{"formula": "(001) TiTa2Ge3Si3 surface", "sg": "C2, no. 5", "case": "slab thickness = 20.0 Å", "xc": "r2SCAN meta-GGA", "WF [eV]": 4.22}
{"formula": "cubic InN", "case": "substitutional nickel on the indium site, dopant: Ni, 12.5%", "xc": "GGA-PBEsol", "remark": "doubtful: the moment doesn't fit the electron count, so bands are partly filled on this k-mesh", "M_tot per cell [μ_B]": 0.812, "largest single-site spin moment (m_max) [μ_B]": 0.538}
{"formula": "CaCoNiGe2 (calcium cobalt nickel germanide)", "sg": "I-4m2, no. 119", "case": "(100)-oriented surface, slab thickness = 5.9 Å", "xc": "optB88-vdW", "remark": "doubtful", "WF [eV]": 3.81}
{"formula": "LaLu2NiAl3Ge2", "sg": "Amm2, no. 38", "xc": "r2SCAN meta-GGA", "density ρ [g/cc]": 7.317, "average distance from each atom to its closest neighbor [Å]": 2.672, "a [Å]": 4.171, "length of lattice vector b [Å]": 12.15, "c [Å]": 6.933, "mean nearest-neighbour (NN) distance of lutetium for a coordination number of 11 [Å]": 3.083}
{"formula": "W-Mo-Ru compound W3MoRu12", "sg": "Pmm2, no. 25", "case": "neutral ruthenium antisite on the tungsten site (site 1 of 3), 32-atom cell, chemical potentials of the pure elements", "xc": "MACE-MPA-0 (machine-learned potential)", "ΔEf [eV]": 0.38}
{"formula": "Cs3MoO3F3", "sg": "R3, no. 146", "case": "substitutional tantalum on the molybdenum site, site fraction 1/4", "xc": "GGA-PBEsol", "M_tot per cell [μ_B]": 1, "largest single-site spin moment (m_max) [μ_B]": 0.306}
{"formula": "Mg2BiO4 (magnesium bismuth oxide)", "sg": "I41/amd, no. 141", "case": "neutral oxygen vacancy, supercell of 28 atoms", "xc": "HSE06 hybrid DFT", "density of electronic states g(E) within roughly 0.4 eV on either side of the Fermi level [states/eV per atom]": 0.172}
{"formula": "Au16Al7Ge (gold aluminum germanide)", "sg": "Fmmm, no. 69", "case": "closely spaced impurity pair", "xc": "GGA-PBEsol", "density of electronic states g(E) within roughly 0.4 eV on either side of the Fermi level [states/eV per atom]": 0.252}
{"formula": "Ra2TlTaO6 (radium thallium tantalum oxide)", "sg": "Fm-3m, no. 225", "case": "substitutional zinc on the thallium site, site fraction 1/4", "xc": "GGA-PBEsol", "computed largest energy gap near the Fermi level [eV]": 2.307, "computed gap between the highest occupied and lowest unoccupied levels [eV]": 0.000}
{"formula": "Ga3As2N", "sg": "Cmc21, no. 36", "xc": "DFT-LDA", "computed band gap [eV]": 0.73}
{"formula": "(001) SrTeO4 surface", "sg": "C2/c, no. 15", "case": "slab thickness = 6.2 Å", "xc": "N12", "E_surf [J/m2]": 0.76}
{"formula": "SrIrCuZn", "sg": "R3m", "xc": "optB88-vdW", "remark": "doubtful: it includes the strain energy of another functional's geometry", "E_form [eV atom⁻¹]": -0.23}